First-principles data

- La3Pd4Hg4 (Immm, no. 71): DFT-r2SCAN density of states within about 0.4 eV of the Fermi energy 0.523 states/eV per atom, Voigt–Reuss–Hill shear modulus 17.30 GPa, Young's modulus (Voigt–Reuss–Hill average) 48.60 GPa, Poisson's ratio (Voigt–Reuss–Hill average) 0.405, polycrystalline longitudinal sound velocity 3.186 km s⁻¹, transverse acoustic velocity v_T in polycrystalline form 1.273 km s⁻¹
- WMoRuCo5 (C2, no. 5), -2.4% uniaxial strain parallel to [010]: optPBE-vdW density of states within about 0.4 eV of the Fermi energy 0.924 states/eV per atom
- Pb3FeNb2O9 (P-3m1, no. 164): DFT-PBEsol density of states within about 0.4 eV of the Fermi energy 0.196 states/eV per atom, DOS spin polarization near E_F -88.59 %, largest local spin magnetic moment μ_spin 3.595 μB
- Ni10AlGaAs2 (I4/mmm, no. 139): DFT-PBEsol (remark: doubtful: the average over energy may be far from the value at the Fermi level itself, and can even change the other way) density of states within about 0.4 eV of the Fermi energy 0.412 states/eV per atom
- Mg2Ni8ZnAu (P-4m2): DFT-PBEsol density of states within about 0.4 eV of the Fermi energy 0.969 states/eV per atom
- NbMoSeTe3 (P-6m2, no. 187), -2.25% uniaxial strain parallel to [1-100]: vdW-DF-cx density of states within about 0.4 eV of the Fermi energy 0.564 states/eV per atom
- Ag2TlO4 (I41/a): DFT-r2SCAN (remark: doubtful: the average over energy may be far from the value at the Fermi level itself, and can even change the other way) density of states within about 0.4 eV of the Fermi energy 0.477 states/eV per atom
- La4BiS7 (P-4m2, no. 115), pressure: 2 GPa: OFR2 density of states within about 0.4 eV of the Fermi energy 0.216 states/eV per atom
- MnCo3Al2 (P-3m1): DFT-PBEsol density of states within about 0.4 eV of the Fermi energy 0.607 states/eV per atom, DOS spin polarization near E_F 56.03 %, largest local spin magnetic moment μ_spin 2.685 μB
- Ba5YC6 (C2/m): DFT-r2SCAN density of states within about 0.4 eV of the Fermi energy 1.100 states/eV per atom
- MnGe2 (P4/mmm, no. 123), spins antiparallel between neighbouring (001) planes: DFT-PBEsol density of states within about 0.4 eV of the Fermi energy 0.637 states/eV per atom, largest local spin magnetic moment μ_spin 0.699 μB, ΔE vs. FM start -1.36 meV per Mn atom
- VTi3S4Te4 (P3m1, no. 156): r2SCAN+rVV10+SOC density of states within about 0.4 eV of the Fermi energy 0.513 states/eV per atom, largest local spin magnetic moment μ_spin 1.476 μB, largest orbital moment magnitude on any atom 0.050 μB